[RPBE//rev-vdW-DF2] reaction Rh(CH2CHCHCH2)(Cp)* → Rh(CH2CHCCH2)(Cp)* + H* on Rh(111) precovered with 12.7 H per nm², surface cell area 1.57 nm² (remark: an adsorbate's ring lies on the surface, and has nearly left its metal; an adsorbed state may be short-lived; the barrier may be too high, as the path starts above the reactants' lowest state; the reactant is unbound in this method, so this means little): activation barrier from the adsorbed reactant = 1.69 eV
[r²SCAN with HSE06 band edges] ordered Ga0.75Al0.25P [P-43m], Ag-on-Al substitution (Ag(Al)), chemically ordered alloy, growth conditions giving the lowest formation energy, Δμ(Ag) = 0 eV, Δμ(Al) = -1.42 eV with respect to elemental Ag and Al (remark: not converged with the cell's size; not checked against measurements): formation energy with Fermi level at valence band top (charge +1) = 2.19 eV